## titanium molybdenum rhenium sulfide (TiMoReS6) (space group #8), at 4.5 gigapascals
LDA results
average DOS within approximately ±0.2 eV of the Fermi level: 0.201 states/eV per atom